Computed values

Q: What does r2SCAN ΔSCF on r2SCAN+rVV10 geometries give for a surface Ru atom (bonded to 9 Ru, and to N of the adsorbate; 1.1 Å below the adsorbate-free surface's top heavy atom) beside intact adsorbed pyridine on 0.25 ML O(hcp)/Ru(0001)-(2×2) (at a coverage of 0.99/nm²) (remark: its lab check passed, but had no case like this)?
A: The Ru 3d5/2 core-level binding energy (CLBE, Fermi-level reference, aligned to one measured peak) is 279.68 eV, the Ru 3d5/2 binding energy shift relative to the substrate peak is -0.31 eV, the Ru 3d5/2 core-level shift excluding final-state screening, relative to the same line of the substrate is -0.29 eV and the relaxation contribution to the Ru 3d5/2 chemical shift with respect to the substrate peak is -0.02 eV.

Q: What does r2SCAN ΔSCF on r2SCAN+rVV10 geometries give for a surface Ru atom (bonded to 6 Al and 4 Ru, and to O of the adsorbate; 0.1 Å above the adsorbate-free surface's top heavy atom) beside intact adsorbed iPrOH on bare RuAl(110) (coverage 1.00 per nm²) (remark: its lab check passed, but had no case like this; its calibration, in a metal, may not carry over)?
A: The Ru 3d5/2 core-level binding energy (CLBE, Fermi-level reference, aligned to one measured peak) is 278.79 eV.